We ran DFT-HSE06 on GeRuV (P-6m2) and found that its calculated band gap is 0.0 eV. When HMgN (Ama2) is calculated with DFT-r2SCAN, the a is 5.521 Å, the b is 4.562 Å, the cell parameter along the c axis is 4.524 Å, the calculated density is 2.292 g/cm³ and the avg. NN distance r_NN is 1.396 Å.